DFT results

Task: estimate the r2SCAN result for Mg(Ge) in quartz-type GeO2 (N↑ − N↓ equivalent to 0 μB at q = 0 and 1 μB at q = -1, higher-lying local minimum at q = 0) (remark: it has rearranged away from the named sites; this method missed its lab check).
Answer: transition level above valence band (0/-1) 0.84 eV and transition level below conduction band (0/-1) 3.38 eV